crystal & symmetry & functional & result \\
\hline
BaMgAu2 & R-3m, rhombohedral & DFT-PBEsol & ⟨ρλ⟩ (orientational average) 15.05 10⁻¹⁶ Ω m²; (ρλ)_ab 12.82 10⁻¹⁶ Ω m²; (ρλ)_c 23.07 10⁻¹⁶ Ω m²; isotropic Poisson ratio (VRH) 0.300; speed of sound (longitudinal, polycrystalline) 2.965 km/s; transverse wave speed c_T in a polycrystalline solid 1.585 km/s \\
Nb2PtNi & I4/mmm, tetragonal & DFT-PBEsol & ⟨ρλ⟩ (orientational average) 7.454 10⁻¹⁶ Ω m²; (ρλ)_ab 7.258 10⁻¹⁶ Ω m²; (ρλ)_c 7.877 10⁻¹⁶ Ω m²; isotropic Poisson ratio (VRH) 0.331 \\